Computed values

- rhombohedral HfZrTiN₂ (No. 160): r²SCAN DOS near EF (about ±0.2 eV) 0.341 states/eV per atom, unscreened plasma energy averaged over polarisation directions 3.224 eV, intraband plasma frequency ωp (E ∥ ab) 2.841 eV, c-axis unscreened plasma energy 3.879 eV, directionally averaged resistivity–mean free path product 20.43 10⁻¹⁶ Ω m², (ρλ)_ab 24.56 10⁻¹⁶ Ω m²